Formula, Symmetry, Functional, Result
cubic Br6CsKMo, F-43m, hybrid DFT (HSE06), mean density of states in a window of roughly ±0.2 eV centred on E_F 0.543 states/eV per atom; spin polarisation of the electronic states near the Fermi level 100 %; largest single-site spin moment (m_max) 1.577 μB
Ti3MoCo2Si3, Amm2, DFT-PBEsol, mean density of states in a window of roughly ±0.2 eV centred on E_F 0.566 states/eV per atom